Simulation summary

* antipolar orthorhombic O2Zr: r²SCAN electron polaron mass 4.2 m_0
* LaMg3Sb3 [No. 148]: r2SCAN+rVV10 and r2SCAN electron polaron mass 0.60 m_0
* Ba3InLaO6 [No. 167]: r²SCAN electron polaron mass 1.2 m_0
* Ga2GeO4 [No. 40]: r²SCAN electron polaron mass 2.2 m_0
* Ag2CdO4 [No. 88]: r²SCAN electron polaron mass 2.9 m_0
* Mg2Ni3O8 [No. 12]: r2SCAN+U electron polaron mass 2.2 m_0, polaron-renormalized hole effective mass 13 m_0